Calculated properties

EuSb2O4Cl (space group P4/mmm) was studied in r2SCAN, where its maximum on-site magnetic moment equals 5.99 μB, its saturation magnetization equals 0.00 T and its FM stabilisation energy against the most favourable competing order equals -3 meV per magnetic atom.